Simulation summary

## PuCo2Si2 [Fmmm], +2.25% [100] uniaxial strain
HSE06 results
magnetization M: 0.00 μB per atom

## Sc4Mn2Fe2Si3Ge [Pm], (010)-plane biaxial strain: +3%
r2SCAN results
magnetization M: 0.97 μB per atom